wurtzite GaN (P63mc), interstitial Ru, charge 0, atom: N with 1 Ru at 1.82 Å and 2 Ga at 1.85 to 1.92 Å, 1.8 Å from the defect / r2SCAN ΔSCF (remark: such values missed their lab check; the ground state's spin is unsure) / N 1s core-level shift relative to the perfect crystal -0.71 eV / N 1s BE shift due to initial-state effects, relative to the perfect lattice -0.17 eV / final-state relaxation contribution to the N 1s BE shift from the perfect-lattice value -0.54 eV
monoclinic ZrO2(001) hydroxylated to 7.5 bridged OH groups/nm², N atom (in C9H24N3Zr; bonded to 2 C and Zr, and to Zr of the surface) of the adsorbed product of the step O-H* + Zr(NEtMe)4 → O-Zr(NEtMe)3* + HNEtMe, coverage 0.93 per nm² / PBEsol ΔSCF on r2SCAN+rVV10 geometries (remark: not checked against measurements; the product may have lower forms) / N 1s core-level shift (CLS) referenced to N bonded to 2 C and Zr in a free Zr(NMeEt)4 molecule -0.11 eV
monoclinic HfO2(001) hydroxylated to 7.6 bridged OH groups/nm², N atom (in C11H24N3Zr; bonded to 2 C and Zr, and to Hf of the surface) of reacted ZrCp(NMe2)3 (turned into C11H24N3Zr (with H from the slab, on Hf and O)), coverage 0.95 per nm² / HSE06 ΔSCF on r2SCAN+rVV10 geometries (remark: not checked against measurements; other products may be lower) / nitrogen 1s core-level binding-energy shift relative to gas-phase CpZr(NMe2)3 N bonded to 2 C and Zr, averaged over 3 atoms 0.24 eV
pristine Si0.5Ge0.5(100) with buckled dimers in a p(2×2) arrangement, N atom (bonded to 2 C and Hf; one of 2 alike) of intact adsorbed Hf(NMe2)4, coverage 0.82 per nm² / r2SCAN ΔSCF on r2SCAN+rVV10 geometries (remark: not checked against measurements; one random arrangement of the alloy; a bond of the surface opens) / N 1s core-electron binding energy shift (ΔCEBE) relative to N coordinated by 2 C and one Hf in the free TDMAH molecule 0.02 eV / initial-state contribution to ΔCEBE(N 1s) w.r.t. N bonded to 2 C and Hf in an isolated Hf(NMe2)4 molecule 1.59 eV / final-state contribution to the N 1s binding energy shift relative to N bonded to 2 C and Hf in gas-phase Hf(NMe2)4 -1.57 eV
β-Si3N4 (P63/m), Hf on Si's site next to interstitial O, charge -2, atom: N with 2 Si at 1.70 Å and 1 Hf at 2.03 Å, 2.0 Å from the defect / PBEsol ΔSCF on r2SCAN geometries (remark: such values missed their lab check) / N 1s core-level shift relative to the same site in the perfect crystal -1.86 eV / N 1s core-level binding energy shift relative to the average over N sites in the perfect crystal -1.76 eV
Si3N4 on polar-face GaN, N atom (bonded to 2 Si at 1.72 Å and 1 Ga at 1.90 Å; 2.8 Å from the defect's centre; 1.2 Å into the amorphous Si3N4 from the interface at the Ga face (0001) of GaN) at an N dangling bond (backed by two Si and one Ga) (charge 0; spin moment 1 μB; 1.3 Å into the amorphous Si3N4 from the interface at the Ga face (0001) of GaN) in a stack / r2SCAN ΔSCF on HSE06 geometries (remark: atoms' shifts narrowly missed their lab check; one small model of the interface; the mean of any spin-split line; the carrier is trapped on other atoms nearby) / E_B(N 1s, with defect) − E_B(N 1s, same atom without defect) -0.04 eV
bare GaAs(110), N atom (in H3N2; bonded to H and N, and to Ga of the surface) of the adsorbed product of the step N2H4 → NHNH2* + H* (N2H4 dissociates at a bond to H), coverage 0.74 per nm² / PBEsol ΔSCF on r2SCAN+rVV10 geometries (remark: not checked against measurements; the product may have lower forms) / N 1s binding energy shift relative to N bonded to 2 H and N in gas-phase N2H4 -2.65 eV
Si3N4 on (001) silicon, N atom (bonded to 3 Si at 1.68 to 1.72 Å; 3.4 Å from the defect's centre; 3.8 Å into the amorphous Si3N4 from the other interface) at interstitial H (charge +1; 4.2 Å into the amorphous Si3N4 from the interface) in a stack / HSE06 ΔSCF (remark: atoms' shifts narrowly missed their lab check; one small model of the interface) / E_B(N 1s, with defect) − E_B(N 1s, same atom without defect) 0.89 eV
α-cristobalite SiO2 (101) with silanol number α_OH = 4.9 nm⁻² (single silanols), N atom (in a molecule with no bond to the surface; bonded to 3 C and Al) of intact adsorbed AlH3(NMe3), coverage 0.61 per nm² / r2SCAN ΔSCF on r2SCAN+rVV10 geometries (remark: not checked against measurements) / core-level N 1s binding-energy shift (relative to N bonded to 3 C and Al in gaseous AlH3(NMe3)) 0.18 eV / initial-state part of the N 1s shift (relative to N bonded to 3 C and Al in gaseous AlH3(NMe3)) 0.82 eV / final-state (screening) part of the N 1s shift (relative to N bonded to 3 C and Al in gaseous AlH3(NMe3)) -0.64 eV
hydroxylated anatase TiO2(001), with 4.7 terminal OH per nm², N atom (in C11H24N3Zr; bonded to 2 C and Zr; N-C 1.44 to 1.45 Å, N-Zr 2.11 Å) of reacted ZrCp(NMe2)3 (turned into C11H24N3Zr (with H from the slab, on O)), coverage 0.78 per nm² / HSE06 ΔSCF on r2SCAN+rVV10 geometries (remark: not checked against measurements; the real surface's full reconstruction is left out; other products may be lower) / nitrogen 1s core-level binding-energy shift relative to gas-phase CpZr(NMe2)3 N bonded to 2 C and Zr, averaged over 3 atoms -0.34 eV